Formula	Functional	Energy relative to the starting structure [eV]
Si: the Si(001) surface with 1 Al, 2 O and 1 H added, structure 7d2d88	r²SCAN	-1.40